compound, space group, method, result
Li₂PbGeBr₆, R3, hybrid DFT (HSE06), theoretical band gap E_g 3.67 eV
La₃Cu₂In₉, Immm, DFT (r2SCAN), plasma frequency 3.40 eV; Fermi-surface rms average of v_F 4.97 ×10⁵ m/s; product of electrical resistivity ρ and carrier mean free path λ 23.2 ×10⁻¹⁶ Ω m²; lowest free-carrier plasma energy 2.59 eV; Drude plasma energy (maximum over directions) 3.81 eV; resistivity × MFP along the best axis 18.5 ×10⁻¹⁶ Ω m²
MgTe6O13, R-3, DFT (r2SCAN), electron density-of-states effective mass 5.1 m0; electron effective density of states (Nc) at room temperature 2.9e+20 cm⁻³; CB1–CB2 separation 0.05 eV; effective mass of a hole (m*_h) 5.2 m0; DOS effective mass m*_DOS (holes) 10 m0; N_v at room temperature 8e+20 cm⁻³
CaNiO₃, R-3c, hybrid DFT (HSE06), theoretical band gap E_g 0.00 eV
Bi₃AuSe₂, P-3m1, r2SCAN+rVV10, ε_1 at 633 nm -12; ε″(633 nm) 42
ordered SnSe₀.₅S₀.₅, P2₁/m, r2SCAN+rVV10, B/G ratio 1.55; v_l 3.25 km s⁻¹; transverse wave speed c_T 1.92 km s⁻¹; mean acoustic wave velocity 2.12 km s⁻¹; Debye temperature 214 K; amorphous limit of the lattice thermal conductivity 0.45 W/m·K
BaB₂H₆, R3m, r2SCAN+rVV10, first-neighbor distance r(B–H) 1.23 Å; first-neighbor distance r(Ba–H) 2.77 Å
Y2RhZn6, P-3m1, DFT (r2SCAN), L* 81; redness (a*) 2; b* value 1; chroma (C*_ab) 2
Mn₂SiO₅, Pnnm, r2SCAN+U shifted to the HSE06 gap, static refractive index n(0) 1.92; high-frequency dielectric constant 3.70; refractive index n (λ = 589 nm) 2.01; optical anisotropy Δn in the long-wavelength limit 0.133; birefringence Δn at 589 nm 0.149; Abbe number (ν_d) 11
Mn₃Cr₃Te₂O₁₆, P1, r2SCAN+U, theoretical band gap E_g 0.32 eV
HoCo₂B₂, I4/mmm, DFT (r2SCAN), maximum ρλ over the transport axes 18.1 ×10⁻¹⁶ Ω m²
Ba₄MgIn₃, P4/mmm, DFT (r2SCAN), maximum ρλ over the transport axes 34.0 ×10⁻¹⁶ Ω m²; degree of transport spin polarisation 7 %
C₉H₁₆O₅, P2₁, r2SCAN+rVV10, theoretical direct gap E_g^dir 5.98 eV
Li₂EuMg₂Ge₂, R-3m, DFT (r2SCAN), magnetization 0.56 T; electron spin polarisation at ε_F 95 %
SrGeP₂, C2/c, DFT (r2SCAN), effective mass of holes normal to the (100) plane 1.2 m0; effective mass of holes in the b direction 1.4 m0; hole effective mass along the c axis 3.3 m0
Mg2InVN4, Pmn21, hybrid DFT (HSE06), theoretical direct gap E_g^dir 3.60 eV; theoretical band-gap energy (incl. SOC) 3.53 eV